According to DFT-PBE, ZrIrGa (#62) has a bulk modulus of 157 GPa.
At the DFT-r2SCAN level, Fe3Al2Cr3O12 (#146) shows a bulk modulus of 232 GPa.